DFT results

DFT-PBE gives tetragonal CuNiV2Sc2 (P4/mmm) (on the lattice of Sc2V2NiAg) a near-Fermi-level density of states (DOS, window half-width ≈ 0.2 eV) of 0.997 states/eV per atom.

DFT (LDA) gives cubic CoAlO3 (Pm-3m) a near-Fermi-level density of states (DOS, window half-width ≈ 0.2 eV) of 0.745 states/eV per atom, a spin polarization P close to the Fermi level of -62.91 % and a maximum local spin moment of 0.883 Bohr magnetons.